{"compound": "CaZn3O4", "space_group": "R3m", "method": "PET-MAD-S 1.6 (machine-learned potential)", "lowest zone-center optical phonon frequency (negative if imaginary) [cm-1]": 28.56}